Computed values

A pair made of a substitutional P impurity at the Si site and a substitutional B impurity at the C site in 4H-silicon carbide (4H polytype, charge +1, spin 1/2, on the quasi-cubic site of C and the quasi-cubic site of Si, about C1 symmetry, nucleus: C with 4 Si at 1.89 to 1.91 Å, 3.07 Å from the atom with the most spin, mean of 2 alike) was studied in r2SCAN on HSE06 geometries (remark: in a test radical the isotropic part was over 25% off the all-electron value), where its isotropic HFCC for ¹³C equals 21.1 MHz and its b(¹³C) (where A∥ = a + 2b) equals 10.8 MHz.